First-principles data

formula  case  theory  remark  reaction energy (from the separated reactants to the separated products) [eV]  reaction energy (from the separated reactants to the adsorbed products, before desorption) [eV]  desorption energy of the gaseous product [eV]
aminated monoclinic-phase HfO2(001) whose surface holds 3.8 bridging NH2 and 3.8 bridging OH per nm²  etch step *Hf + *OH + HCl(g) → *Hf-Cl + H2O(g) (HCl turning OH into H2O), 1.06 nm² cell  ωB97M-V//r2SCAN+rVV10  not checked against measurements; other bonds change too; the surface is metastable, as it has a lower form  0.83  -1.45  2.28